Simulation summary

## columbite-type tin dioxide
r2SCAN meta-GGA results
conduction-band Fröhlich electron–phonon coupling constant: 0.980
Eb (electron polaron): 71 meV
electron polaron mass: 0.25 m_0
average ħω_LO: 71 meV

## rhombohedral zinc nitrate (Zn(NO₃)₂) in R3̄, p-type conduction
r2SCAN+SOC results
remark: The holes are so heavy that they may hop rather than move in bands, which the calculation assumes
300 K Seebeck coefficient when doped to 1e+18 carriers per cubic centimeter: 762 uV/K
300 K Seebeck coefficient when doped to 1e+19 carriers per cubic centimeter: 564 uV/K
300 K Seebeck coefficient when doped to 1e+20 carriers per cubic centimeter: 367 uV/K
300 K Seebeck coefficient when doped to 1e+21 carriers per cubic centimeter: 180 uV/K

## tetragonal stannous fluoride, n-type carriers
HSE06+SOC results
300 K Seebeck coefficient when doped to 1e+18 carriers per cubic centimeter: -536 uV/K
300 K Seebeck coefficient when doped to 1e+19 carriers per cubic centimeter: -339 uV/K
300 K Seebeck coefficient when doped to 1e+20 carriers per cubic centimeter: -157 uV/K
300 K Seebeck coefficient when doped to 1e+21 carriers per cubic centimeter: -57 uV/K

## tetragonal TaMoN in P4/nmm
r2SCAN meta-GGA results
remark: Its bands change steeply within kT of the Fermi level, as in a semimetal, so the values depend strongly on where the functional puts the bands' edges
resistivity at 300 K with current parallel to a: 8.8 μΩ·cm
c-axis resistivity at 300 K: 65 μΩ·cm